DFT results

r2SCAN+rVV10 run on W(110) at a terrace loading of 0.9 Cl/nm², etch step *WOCl + *Cl → WOCl2(g) (the W is an adatom, and takes Cl from the terrace), 1.13 nm² supercell (remark: not checked against measurements; a higher saddle may lie on the way; a lower path may exist) finished: ΔE‡ = 1.40 eV, reverse reaction barrier with the products still adsorbed = 0.30 eV
HSE06 at r2SCAN's lattice run on α-aluminum(III) oxide (R-3c), pair made of a C-for-Al substitution and interstitial O, charge -3, C1 symmetry, local vibrational mode: the highest of 3, shared by the defect's O and C (remark: its lab check passed, but had no case like this) finished: mode frequency (harmonic) = 1697 1/cm
r²SCAN run on Zn-Zr co-doped wurtzite AlN with 8.33% Zn and 8.33% Zr on the cation sites, stress-free, Al40Zn4Zr4N48 SQS supercell, one configuration finished: ε_⊥^S (static, E ⊥ c) = 8.87, ε_33^S (static) = 11.76
HSE run on monoclinic As2Se3 (P21/c), interstitial P (remark: a lower state may be missing; a charge may not be stable; a further charge may be stable; this method missed its lab check) finished: lower end of the stable charge-state range = -3 e